{"formula": "Cl at the Σ5 symmetric tilt GB in bcc W with boundary plane (310) and tilt axis [001]", "case": "W-site substitution, solute areal density 1.26 nm⁻²", "xc": "r2SCAN meta-GGA", "closest Cl-W approach [Å]": 2.35, "Bader charge of the Cl solute [e]": -0.80, "solute-induced expansion normal to the boundary (relative to the clean boundary) [Å]": 0.02}